According to DD-PBE0 on HSE06 geometries, Al on Si's site next to Pt on Si's site in diamond cubic Si [Fd-3m] (charge 0, spin 1/2, about C1 symmetry, nucleus: Pt with 3 Si at 2.34 to 2.35 Å and 1 Al at 2.44 Å, part of the defect, 2.35 Å from the atom with the most spin) has a spin density integrated over the atom's Voronoi cell of 0.176 electrons.